DFT results

(100)-oriented orthorhombic InBaP surface [Pnma], 7.6 Å slab
functional: optB88-vdW
remark: doubtful: it includes the strain energy of another functional's geometry
specific surface energy: 0.9 J m-2